DFT results

NiAs-type IrSn / DFT-HSE06 / theoretical bandgap: 0.00 eV
Au4In4BiSb (P-3m1), 2 + 2 superlattice / DFT-PBEsol / volume: 23.9 A^3/atom
chalcopyrite CdSiAs2 (I-42d) / DFT-r2SCAN / directional harmonic mean hole mass ⟨1/mh*⟩⁻¹: 0.161 m_0
CoPb2 (I4/mcm) / SevenNet-0 (machine-learned potential) / formation energy per atom: 0.21 eV/atom
CuRuAl2 (P4/mmm), 1 + 1 superlattice / DFT-r2SCAN / ρ: 6.916 g/cm^3 / average nearest-neighbor distance: 2.564 Å / lattice parameter a: 3.042 Å / unit-cell parameter c: 5.669 Å / average distance from Ru to its 8 nearest neighbors: 2.552 Å / average distance from Cu to its 8 nearest neighbors: 2.601 Å
B4SbAsP2 (Pm), 1 + 1 superlattice / DFT-r2SCAN / CBM effective mass: 0.29 m_0
Zr6Ga2CN (C2/m), 1 + 1 superlattice / WC / theoretical bandgap: 0.00 eV
ZnSiSbAs (C2), 3 + 3 superlattice / M06-2X / theoretical bandgap: 3.16 eV